| Compound | Space group | Case | Method | Remark | Result |
|---|---|---|---|---|---|
| Pt(111) with 0.9 Cl/nm² on the terrace | - | etch step *PtCl2 + *Cl → PtCl3(g) (the Pt is an adatom, and takes Cl from the terrace), 1.07 nm² surface cell | r²SCAN+rVV10 | not checked against measurements; a higher saddle may lie on the way; its electronic state is in doubt | activation energy 0.65 eV; reverse activation energy from the adsorbed products 0.53 eV |
| Cl-atom loss on electron ionization of gaseous BCl3(OH2) (products: BCl2(OH2)⁺ + Cl + 2 e⁻) | - | - | ωB97M-V//ωB97X-D3(BJ) | not checked against measurements | thermochemical threshold E_th(0 K) 10.62 eV |
| pair of neutral Mg and Sb atoms in vacuum | - | energies in the center-of-mass system, classical scattering by the repulsive branch of the lowest state identified | scalar-relativistic LDA | not checked against measurements | σ_MT(E = 100 eV) 3.75 Å²; σ_MT(E = 300 eV) 2.26 Å²; σ_MT(E = 1000 eV) 1.13 Å² |
| bare W(110) surface | - | O atom (bonded to C, and to 2 W of the surface) of intact adsorbed HCOOH, surface coverage 0.88 nm⁻² | PBEsol ΔSCF on r²SCAN+rVV10 geometries | its lab check passed, but had no case like this | O 1s binding energy (referenced to the Fermi level, calibrated to one measured line) 531.83 eV |
| bixbyite indium(III) oxide | - | Zn atom occupying an In lattice site (Zn(In)), charge +1, spin 1, on the In site with 6 O at a mean 2.19 Å, about C2 symmetry, nucleus: Zn with 4 O at 1.97 to 2.11 Å, part of the defect, 2.6 Å from the atom with the most spin | HSE06 | a lower, rearranged state exists; the isotropic part lacks core polarization | principal component of A(⁶⁷Zn) with the smallest absolute value -19.7 MHz; principal component of A(⁶⁷Zn) with the second-largest absolute value -20.3 MHz; principal component of A(⁶⁷Zn) with the largest absolute value -22.0 MHz |
| wurtzite AlN doped with Si (6.25% of cation sites), charge-compensated by cation vacancies (2.08% of cation sites) | - | (0001) film, in-plane biaxial strain -1%, a single quasi-random Al44Si3N48 configuration | HSE06 on r²SCAN+rVV10 geometries | this method missed its lab check | calculated band-gap energy (counting any defect levels) 4.08 eV |
| amorphous In-Ga oxide (In:Ga = 1:1) | - | O atom (neighbours Ga at 1.94 Å (which has 3 O), Ga at 2.08 Å (5 O), In at 2.24 Å (6 O), In at 2.26 Å (6 O); 2.79 Å from the defect) at an O vacancy holding two H (charge +1; as H2; the missing O was bonded to 1 In and 2 Ga; nearest metals Ga at 1.8 Å, In at 2.1 Å, Ga at 3.0 Å, Ga at 3.0 Å and Ga at 3.2 Å) | LAK on r²SCAN geometries | not checked against measurements; a learned potential made the glass; it may ionize in a larger cell; this form is never the stable one in HSE06 | contact hyperfine parameter for O-17 -46.6 MHz; smallest-magnitude ¹⁷O A-tensor principal component -39.6 MHz; ¹⁷O HFC tensor principal value of intermediate magnitude -39.8 MHz; ¹⁷O hyperfine principal value (largest in magnitude) -60.5 MHz |
| amorphous InGaZnO_x (In/Ga/Zn molar ratio 3/1/2) | - | In atom (with a share of the trapped electrons; neighbours O at 2.18, 2.21, 2.27, 2.29 and 2.33 Å; nearest metal In at 2.88 Å; 3.69 Å from the defect) at interstitial H (charge -1; as a hydroxyl; nearest metals Zn at 2.3 Å, Zn at 2.5 Å, In at 2.8 Å, In at 2.8 Å and Zn at 2.9 Å) | HSE06 on r²SCAN geometries | such values missed their lab check, which had only other elements; a learned potential made the glass; it may ionize in a larger cell; metals trap two of the electrons, and in HSE06 such forms are almost never as stable as charge +1 | nuclear quadrupole interaction constant C_Q(¹¹⁵In) -118 MHz; EFG asymmetry parameter η 0.04 |
| hydroxylated α-Al2O3(0001) (15.3 bridging OH/nm²) | - | ordered monolayer of the aminosilane C14H16F17NSi (O-H* + R-SiMe2(NMe2) → O-SiMe2R* + HNMe2, R = 1H,1H,2H,2H-perfluorodecyl) | optB88-vdW on rev-vdW-DF2 geometries | not checked against measurements; a small difference, which magnifies errors | ΔE_rxn per additional molecule for a coverage change from 2.04 to 2.56 nm⁻² (exothermic if negative) -1.4 eV; ΔE_rxn per additional molecule for a coverage change from 2.56 to 3.41 nm⁻² (exothermic if negative) 5.9 eV |
| bare Cu(111) | - | surface Cu atom (bonded to 9 Cu, and to O of the adsorbate; 0.1 Å above the adsorbate-free surface's top heavy atom) beside reacted SOCl2 (split into OS (on Cu) and 2 × Cl (on Cu)), coverage 1.14 per nm² | r²SCAN ΔSCF on r²SCAN+rVV10 geometries | other products may be lower | Cu 2p3/2 binding energy (referenced to the Fermi level, calibrated to one measured line) 932.48 eV; Cu 2p3/2 binding energy shift relative to the substrate peak -0.32 eV; Cu 2p3/2 XPS shift due to initial-state effects, measured from the substrate's own peak -0.11 eV; final-state (screening) contribution to the Cu 2p3/2 binding energy shift from the substrate line -0.21 eV |
| SiHOC(CH3)(CHC(CH3)(O))/CoSi2(111) (Si-terminated) | - | - | RPBE//rev-vdW-DF2 | the same calculation in rev-vdW-DF2 missed its lab check | formation energy w.r.t. CH4(g) + H2O(g) + SiH4(g) + H2(g) 5.88 eV |
| H2PO4⁻-assisted reaction SiF3-OSiH3 + H2O (aq, Si-O cleavage, SiO2 cluster model) | - | associative attack at 1 molar etchant, with 3 more water molecules included explicitly | r²SCAN-D4/SMD//B3LYP-D4 | this method missed its lab check; in ωB97M-V/SMD it lies below a neighboring minimum, so is no barrier from that side | TS2 free energy vs. free reactants (2 H transfers, 25 °C) -10.0 kJ mol⁻¹; free energy of the H-transfer transition state TS3 relative to the isolated reactants at 25 °C 3.5 kJ mol⁻¹ |
| wurtzite AlN co-doped with Sr (4.17% of cation sites) and Ti (4.17% of cation sites) | - | 0 GPa, Al44Sr2Ti2N48 quasirandom supercell, single configuration | r²SCAN+rVV10 | - | average Born dynamical charge of N transverse to the c axis -2.59 e; mean BEC of N along c -2.75 e |
| Hf on Mo's site beside a vacancy of S in free-standing monolayer 2H-MoS2 | - | - | r²SCAN+rVV10 | such values missed their lab check | (2−/−) level relative to the valence band maximum 1.71 eV; (2−/−) level's depth below the conduction band minimum 0.06 eV; ε(-1/-2) − E_vac -4.45 eV |
| rhombohedral LaRh3 | R-3m | crystal structure from r2SCAN | HSE06 + Boltzmann transport with a constant mean free path | the same calculation in r2SCAN missed its lab check | 1/(e·abs(mean R_H)) at 295 K 9.95 ×10²² cm⁻³; Hall mobility μ_H at 295 K per nanometer of mean free path 0.530 cm² V⁻¹ s⁻¹ |
| a-InZnO (In:Zn = 1:1) | - | O atom (bonded to 2 In and 2 Zn at 2.01 to 2.26 Å), pristine structure from quench run 2 | r²SCAN with semicore states | such values missed their lab check; a learned potential made the glass | ¹⁷O quadrupolar coupling constant C_Q 3.39 MHz |